At the DFT (PBE) level, Cr₃CuN (P-4m2) (cell parameters taken from Cr₃AgN) shows a near-Fermi-level density of states (DOS, window half-width ≈ 0.4 eV) of 0.774 states/eV per atom and a largest local magnetic moment (spin contribution) of 2.175 μB.
According to DFT (PBE), ordered Cu₂Sn₀.₅Si₀.₅O₄ (P2/m) (under biaxial strain of +3% in the (001) plane, other dimensions fixed) (remark: doubtful: the average over energy may be far from the value at the Fermi level itself, and can even change the other way) has a near-Fermi-level density of states (DOS, window half-width ≈ 0.4 eV) of 0.576 states/eV per atom.
According to DFT (PBEsol), In2Al4NSb5 (P3m1) (at 3 GPa) has a near-Fermi-level density of states (DOS, window half-width ≈ 0.4 eV) of 0.160 states/eV per atom.
According to DFT (PBE), VMn3O8 (Pmmm) (+1% biaxial strain in the (010) plane) has a near-Fermi-level density of states (DOS, window half-width ≈ 0.4 eV) of 0.253 states/eV per atom, an electron spin polarization in an energy window around EF of 31.62 %, a largest local magnetic moment (spin contribution) of 2.447 μB, a strain-induced change in total energy of 2.985 meV atom⁻¹ and an average in-plane stress (tensile positive) of 5.029 GPa.
At the DFT (PBEsol) level, Zr₃C₂N (P6₃/mcm) shows a near-Fermi-level density of states (DOS, window half-width ≈ 0.4 eV) of 0.316 states/eV per atom and a total energy with respect to the P6322-ordered phase of -22.87 meV atom⁻¹.
At the DFT (PBEsol) level, HfVC (Pnma) shows a near-Fermi-level density of states (DOS, window half-width ≈ 0.4 eV) of 0.814 states/eV per atom.
At the DFT (PBEsol) level, AlNb₄VN₆ (P3m1) shows a near-Fermi-level density of states (DOS, window half-width ≈ 0.4 eV) of 0.491 states/eV per atom.
At the optB88-vdW level, ordered Mg₀.₅Hg₀.₅Te₅ (C2/m) (external pressure of 2 GPa) shows a near-Fermi-level density of states (DOS, window half-width ≈ 0.4 eV) of 0.357 states/eV per atom.
At the rev-vdW-DF2 level, Ta₅WN₆ (Pmm2) shows a near-Fermi-level density of states (DOS, window half-width ≈ 0.4 eV) of 0.204 states/eV per atom.
According to DFT (PBEsol), Cu8Sb3As (P4mm) has a near-Fermi-level density of states (DOS, window half-width ≈ 0.4 eV) of 0.302 states/eV per atom.
At the DFT (PBE) level, Nb3TaO8 (C222) (at 8 GPa) (remark: doubtful: the average over energy may be far from the value at the Fermi level itself, and can even change the other way) shows a near-Fermi-level density of states (DOS, window half-width ≈ 0.4 eV) of 0.190 states/eV per atom.
According to optB88-vdW, ordered Sb₂Se₀.₅S₀.₅ (P-3m1) (cell parameters taken from Bi₄SeS) (remark: doubtful) has a near-Fermi-level density of states (DOS, window half-width ≈ 0.4 eV) of 0.482 states/eV per atom.